Simulation summary

| Crystal | Case | Theory | Remark | Initial-state O 1s core-level binding energy shift relative to the O average in the defect-free film [eV] | O 1s binding energy shift without final-state effects, relative to the same atom in the absence of the defect [eV] |
|---|---|---|---|---|---|
| amorphous InGaZnO4 (cooled at 270 K/ps) | O atom (bonded to 1 Ga and 2 Zn; 2.89 Å from the defect) at an O vacancy (charge 0; the missing O was bonded to 1 Ga and 2 Zn; nearest metals Ga at 1.5 Å, Zn at 1.7 Å, Zn at 1.9 Å, Ga at 2.7 Å and Ga at 2.7 Å) | r2SCAN | not checked against measurements; a learned potential made the glass; includes a lasting rearrangement of the glass; with the core hole its sign may differ | -0.66 | 0.07 |